Q: What does DFT (PBEsol) give for random vacancies on the Si sublattice of RhSi (Pnma) (24% of Si sites, equivalent to 12.0 per 100 total lattice sites) (remark: the lattice partly rebuilt itself on relaxing; a cell changed shape, which a film might not allow; not fully relaxed)?
A: The closest Si···Si contact is 2.41 Å, the shortest Si–Rh distance is 2.25 Å and the closest Rh···Rh contact is 2.53 Å.